Simulation summary

[r2SCAN] orthorhombic N8Ti15V (Imm2, no. 44): cell volume per atom = 12.2 Å3/atom